Calculated properties

## h-BN in #194, Be$_\text{B}$–Be$_\text{B}$ pair, at the measured lattice, charge 0, spin 1, about C1 symmetry, nucleus: B with 3 N at 1.42 to 1.44 Å, 1.42 Å from the atom with the most spin
DD-PBE0 on HSE06 geometries results
isotropic ¹¹B hyperfine coupling constant: -11.4 MHz
b(¹¹B) (A∥ = a + 2b): 1.92 MHz
¹¹B nuclear quadrupole coupling eQV_zz/h: 3.91 MHz
integrated spin magnetization in the atom's Voronoi volume: 0.009 electrons